We ran derived from r²SCAN and from the RPA on the volume (on r²SCAN's orbitals) on orthorhombic CsAgI₂ (Cmcm, #63) and found that its RPA-induced shrinkage is 4.0 %.